DFT-PBE predicts that NdCo2Ag7 (I4/mmm) has a unit-cell parameter a of 4.422 Å and a lattice parameter c of 20.63 Å.

rigid-ion Morse (force field) gives monoclinic TiSc2SiO7 (#8) (-2.4% equibiaxial strain in (001)) a strain-induced change in total energy of 9.167 meV atom⁻¹ and an avg. in-plane stress (+ = tension) of -5.162 GPa.